First-principles data

Task: estimate the LDA on r²SCAN+rVV10 geometries result for a free-standing (100) slab of antipolar orthorhombic (Pbca) ZrO2 with 6 cation layers (indexed to lattice parameters 10.1, 5.3 and 5.1 Å, peroxo groups on both faces, from 2 added O per 27 Å² cell on each) (remark: not checked against measurements).
Answer: E_surf (mean of both faces, relative to the crystal and free O2 at 0 K) 1.68 J/m², energy with respect to the bulk monoclinic (P21/c) phase and isolated O2 at 0 K 494.5 meV per cation, E(parent bulk) − E(monoclinic P21/c bulk) 26.4 meV per cation, energy to add oxygen from O2 to the adsorbate-free film as peroxide, per added atom (negative if downhill) -0.224 eV and absolute electrostatic potential energy difference between the vacuum regions on either side of the slab 0.00 eV

Q: What does PBEsol on r²SCAN+rVV10 geometries give for a free-standing (010) film of 6 cation layers cut from antipolar orthorhombic (Pbca) HfO2 (indexed on a 10.0 × 5.2 × 5.0 Å cell, at -1.5% biaxial strain, bare) (remark: not checked against measurements)?
A: The E_surf (mean of both faces, relative to the equally strained crystal) is 1.90 J/m², the total energy referenced to the zero-strain bulk monoclinic phase (space group P21/c) is 543.5 meV per cation, the E_bulk(parent crystal, same strain) − E_bulk(monoclinic P21/c, unstrained) is 61.9 meV per cation and the absolute electrostatic potential energy difference between the vacuum regions on either side of the slab is 0.00 eV.

Task: estimate the r²SCAN on r²SCAN+rVV10 geometries result for a free-standing (001) film of 6 cation layers cut from monoclinic (P21/c) Hf0.5Zr0.5O2 (Hf and Zr in alternate planes, 1×2 cell, bare) (remark: not checked against measurements).
Answer: E_surf (mean of both faces) 1.59 J/m², relative energy with the bulk monoclinic (P21/c) phase set to zero 439.2 meV per cation, E(parent bulk) − E(monoclinic P21/c bulk) 0.3 meV per cation and absolute electrostatic potential energy difference between the vacuum regions on either side of the slab 0.01 eV